Compound	Theory	Remark	Result
the gas-phase reaction RuCpEt(CO)2 + H2 → RuCpH(CO)2 + C2H6	r2SCAN-D4//PBE0-D3(BJ)	not checked against measurements; oxidative addition wasn't searched	apparent enthalpy barrier of the single step at 298 K, relative to infinitely separated reactants 180.7 kJ/mol
gas-phase reaction Si(nPr)(OMe)3 → SiH(OMe)3 + propene	r2SCAN-D4//PBE0-D3(BJ)	not checked against measurements	ΔH‡_298K for a single step 301.7 kJ/mol
the gas-phase insertion MoH2Cp2 + SiH2 → MoH(SiH3)Cp2	ωB97M-V//ωB97X-D3(BJ)	this method missed its lab check on activation energies	activation enthalpy at 298 K relative to the separated reactants on the singlet surface -65.0 kJ/mol
gas-phase reaction AlH2(CH3) → AlH(CH2) + H2	ωB97M-V//PBE0-D3(BJ)	this method missed its lab check on main-group barriers	activation enthalpy ΔH‡ at 298 K, one step 296.2 kJ/mol
the gas-phase reaction Hf(OMe)3(OtBu) → Hf(OH)(OMe)3 + Me2C=CH2	ωB97M(2)//PBE0-D3(BJ)	not checked against measurements	ΔH‡_298K for a single step 254.9 kJ/mol
gas-phase reaction SnH3(NMe2) → SnH4 + MeN=CH2	CCSD(T)//PBE0-D3(BJ)	not checked against measurements	ΔH‡_298K for a single step 266.3 kJ/mol
the gas-phase reaction Zr(NMe2)4 + H2S → Zr(NMe2)3(SH) + HNMe2	CCSD(T)//PBE0-D3(BJ)	not checked against measurements; the reactants first form a complex; the barrier from the reactants' complex may be much higher	apparent enthalpy barrier of the single step at 298 K, relative to infinitely separated reactants -4.6 kJ/mol
gas-phase reaction Ti(OEt)4 → Ti(OH)(OEt)3 + C2H4	ωB97M(2)//PBE0-D3(BJ)	not checked against measurements	ΔH‡_298K for a single step 259.5 kJ/mol